Simulation summary

La5P4O (space group I4)
functional: r²SCAN+rVV10
perceptual lightness L*: 61
CIE a*: 1
colour coordinate b*: 2
chroma (C*_ab): 2

Rh6SiY2 (space group #225)
functional: r2SCAN meta-GGA
perceptual lightness L*: 82
CIE a*: -3
colour coordinate b*: 4
chroma (C*_ab): 5

Sc2Ni6P5 (space group I4/mmm)
functional: r2SCAN meta-GGA
perceptual lightness L*: 73
CIE a*: 2
colour coordinate b*: 3
chroma (C*_ab): 4

Ga4InZn2 (space group #71)
functional: r2SCAN meta-GGA
perceptual lightness L*: 94
CIE a*: 0.00
colour coordinate b*: 0.00
chroma (C*_ab): 0.00

ScMgSi (space group I4/mmm)
functional: r2SCAN meta-GGA
perceptual lightness L*: 76
CIE a*: -2
colour coordinate b*: 4
chroma (C*_ab): 5

In3RuY (space group #221)
functional: r2SCAN meta-GGA
perceptual lightness L*: 78
CIE a*: 0.00
colour coordinate b*: 10
chroma (C*_ab): 10

Hf5P6 (space group #12)
functional: r2SCAN meta-GGA
perceptual lightness L*: 67
CIE a*: 3
colour coordinate b*: -2
chroma (C*_ab): 3

Pd2Zn3Zr2 (space group #12)
functional: r2SCAN meta-GGA
perceptual lightness L*: 78
CIE a*: 0.00
colour coordinate b*: 3
chroma (C*_ab): 3

Rb3Ag2CdCl9 (space group P-3m1)
functional: r²SCAN+rVV10
perceptual lightness L*: 21
CIE a*: 13
colour coordinate b*: 14
chroma (C*_ab): 20

AuGaSrZn2 (space group #44)
functional: r2SCAN meta-GGA
perceptual lightness L*: 86
CIE a*: -2
colour coordinate b*: 2
chroma (C*_ab): 3

Pd5Sn2 (space group #72)
functional: r2SCAN meta-GGA
perceptual lightness L*: 80
CIE a*: 0.00
colour coordinate b*: 5
chroma (C*_ab): 5

BaTe2Y (space group #160)
functional: r²SCAN+rVV10
perceptual lightness L*: 46
CIE a*: -4
colour coordinate b*: -14
chroma (C*_ab): 14

Al4Ca2Ga3Ge (space group #115)
functional: r2SCAN meta-GGA
perceptual lightness L*: 81
CIE a*: 0.00
colour coordinate b*: -3
chroma (C*_ab): 3

Mg8In2Ga (space group Immm)
functional: r2SCAN meta-GGA
perceptual lightness L*: 91
CIE a*: 0.00
colour coordinate b*: -2
chroma (C*_ab): 2

CSe3Ti3 (space group #11)
functional: r2SCAN meta-GGA
perceptual lightness L*: 68
CIE a*: 0.00
colour coordinate b*: 0.00
chroma (C*_ab): 1

Al3Ca2Cu2 (space group #12)
functional: r2SCAN meta-GGA
perceptual lightness L*: 80
CIE a*: 4
colour coordinate b*: 1
chroma (C*_ab): 4